{"formula": "Y₂BiO₂(001)/MgTe(112̄0), fit 3", "xc": "r²SCAN+rVV10", "closest atomic contact across the interface [Å]": 3.37, "interface dipole [eV]": -0.427}
{"formula": "Sn₄GeTe₄Se", "sg": "R3m", "xc": "HSE06 hybrid DFT", "electron complexity factor (HSE06)": 3.1, "HSE06 conduction-band effective mass in the light-mass direction [mₑ]": 0.13, "largest principal electron effective mass (HSE06) [mₑ]": 0.20, "min[E_CB2(k) − E_CB1(k)] for k near the CBM (HSE06) [eV]": 0.29, "assured N_v*K* for electrons (HSE06)": 3.1, "assured conduction-band density of states effective mass at the HSE06 level [mₑ]": 0.37}
{"formula": "Li₂Se(110)/LiAlGe(110) interface, fit 2", "xc": "r²SCAN+rVV10 with HSE06 band edges", "ΔE_v (Li₂Se relative to LiAlGe) [eV]": -2.64, "ΔE_c (Li₂Se relative to LiAlGe) [eV]": 0.708}
{"formula": "Nb₅Ge₃(211)/Th₃N₄(0001)", "xc": "r²SCAN+rVV10", "remark": "this method failed a lab check: work of separation", "ideal work of separation [J/m^2]": 2.13}